| formula | system | method | remark | work function (4.9 per nm²) [eV] | mean Bader charge per adsorbate (4.9 per nm²) [e] |
|---|---|---|---|---|---|
| an adlayer of Me-amd on Al/Cu-terminated η2-CuAl(001) (axes b < c < a) | 1.23 nm² cell, Me-amd: N,N'-dimethylacetamidinate | rev-vdW-DF2 | the surface itself rearranges; at best metastable in rev-vdW-DF2; may be far too high, as forms that rebuild the surface were set aside | 2.57 | -0.88 |